Relaxed structures from a DFT study of cleavage through a sheet of interstitial H in the (111) plane of Al (Fm-3m); 7.26 H per nm² or 1 per 2 primitive cells of the plane, neutral cell, cut between atomic planes 2.30 Å apart

They can include metastable forms, forms that only their symmetry keeps from distorting, and reference structures, such as a clean host or a free molecule. Many lattices were held, and may come from another functional. Learned potentials proposed many of the starting structures, and made any amorphous part.

A slab (14 Al and 1 H atoms), relaxed in r2SCAN with the first 2 atoms held:
15
Lattice="2.82 0 0 0 4.8844 0 0 0 26.3" pbc="T T F"
Al 1.412 0.814 13.158
Al 0.002 3.256 13.158
Al 1.412 0.808 6.184
Al 0.002 3.255 6.185
Al 0.002 1.626 8.515
Al 1.412 4.073 8.512
Al 0.002 0.001 10.828
Al 1.412 2.442 10.835
Al 0.002 1.62 15.462
Al 1.412 4.077 15.491
Al 1.412 2.438 17.758
Al 0.002 4.878 17.841
H 1.412 2.422 19.485
Al 0.002 4.866 20.631
Al 1.412 2.423 21.177
